α-cristobalite SiO2(101) slab terminated by 4.9 single Si–OH groups per nm² of surface, etch step (*CH2)(*O)2SiF + CH3F(g) → (*CH2)(*O)SiF2 + *OCH3 (CH3F breaking the Si-O back bond; CH2 in place of one of the site's O neighbours), simulation cell of 1.63 nm² / HSE06-D3(BJ)//r2SCAN+rVV10 with a CCSD(T) cluster correction (remark: r2SCAN+rVV10 missed its lab check on barriers; a lower path may exist) / intrinsic activation barrier (referenced to the adsorbed reactants) 3.65 eV / transition-state energy minus the sum of the isolated reactant energies 3.25 eV / energy barrier for the reverse reaction 2.37 eV